DFT results

With r2SCAN+rVV10, we obtain for SO₂ on β-Si₃N₄(0001) with surface coverages of 6.0 NH₂/nm² and 6.0 NH/nm² (non-dissociative adsorption, θ = 0.67 nm⁻²) a shortest bond from adsorbate S to surface N of 2.27 Å, a smallest H-acceptor separation among surface-donated N-H···O hydrogen bonds of 2.20 Å and a largest change in sulfur-oxygen bond length on adsorption of 0.022 Å.